First-principles data

- BuPO3H2 adsorbed on amorphous SiO2 with 4.1 OH per nm², coverage 0.69 × 10¹⁴ cm⁻², molecular state: r2SCAN+rVV10 (remark: this method missed its lab check; one small patch, and a learned potential made the glass; the surface is metastable, as it has a lower form) adsorption energy, negative when adsorption is favourable -1.60 eV
- sapphire (Al2O3), point defect Se(O), total magnetic moment 0 μB for q = +6 and 1 μB for q = +5: HSE06 (remark: it has rearranged away from the named sites; an unsure charge correction) (6+/5+) defect level above the top of the valence band 0.11 eV, (6+/5+) defect level below the bottom of the conduction band 8.00 eV
- loss of one CH3CH(CH2)CH3 ligand from Ti(CH3CH(CH2)CH3)I3* to form TiI3* and CH3CH(CH2)CH3* on aluminum-terminated Al3Ti(110): harmonic transition-state theory on RPBE//rev-vdW-DF2 (remark: the program warned about an electronic state) log10 of the forward rate constant in s⁻¹ at 200 °C 9.5, log10 of the forward rate constant in s⁻¹ at 300 °C 10.1, log10 of the forward rate constant in s⁻¹ at 400 °C 10.5, log10 of the reverse rate coefficient in s⁻¹ per surface site at 300 °C, for unit coverages of the reacting species 5.2
- bilayer of α-In2Se3-type In2S3 (fourfold side down) in AbBcA BaAcB stacking, anion positions in capital letters, lowest atomic plane first: r2SCAN+rVV10 (remark: rough, as the gap is nearly or fully closed; a layer's own planes slip at some shifts, so it may keep its form only by symmetry) interlayer spacing d (between the facing atomic planes) 3.008 angstrom, interlayer shear phonon frequency with the layers treated as rigid 15.0 1/cm, rigid-layer breathing mode frequency 25.8 1/cm
- Cu substituting for Co at the coincidence interface of Si-terminated CoSi2(111) with Ti(0001), A = 0.86 nm² per solute, coincidence lattice of 7:12 surface meshes, azimuthal rotation 10.9°, Ti strained by -2.2% and -2.2%: PBEsol (remark: the same calculation in r2SCAN missed its lab check; an idealized interface, with no sites tried inside the Ti; the partner has distorted; the fracture surfaces are metastable; the interface was relaxed in a higher electronic state; the conductor would break within itself first) solute-induced change in the work of separation per solute atom in the Rice-Wang model, solute on the CoSi2 side after fracture (negative = embrittling) -0.46 eV
- polar orthorhombic (Pca21) Hf0.25Zr0.75O2 with Y on 12.5% of the cation sites and compensating vacancies on 3.12% of the O sites, relaxed lattice parameters and positions (zero stress), one Zr21Hf7Y4O62 SQS, no configurational averaging: r2SCAN+rVV10 (remark: not checked against measurements; a more distorted form of the stress-free polar phase is lower) BH 208 GPa, arithmetic mean of the Voigt and Reuss shear moduli 87 GPa
- H-terminated Si(001)-(2×1) with nonrebonded SB steps, reaction BH3(g) + H* → BH2* + H2(g) (exchange with a surface group; the two bonds swap partners) at a surface Si atom at a step's edge, in-plane supercell area 4.73 nm²: RPBE//r2SCAN+rVV10 (remark: not checked against measurements; a higher saddle may lie on the way; the saddle covers only a later part of the step) barrier height referenced to the adsorbed state 0.77 eV, energy of the transition state above the separated reactants 0.40 eV, barrier for the back reaction of the adsorbed products 0.34 eV
- gas-phase reaction Al(N(CH3)2)Cl2 → AlHCl2 + CH3NCH2: transition-state theory on r2SCAN-D4//PBE0-D3(BJ) with Lindemann falloff (remark: the same calculation in ωB97M-V missed its lab check on main-group rates; the saddle lies below the separated products) log₁₀ of the unimolecular rate constant k_uni (s⁻¹) at 300 °C in 100 Pa of N2 -0.3